At the PBEsol level, ScHf2NiCu2Al3 (010) in Amm2 (16.7 Å thick film) shows a surface energy per unit area of 2.29 J/m2. At the PBEsol level, beta-UCdO4 (010) (10.6 Å thick film) shows a surface energy per unit area of 0.32 J/m2.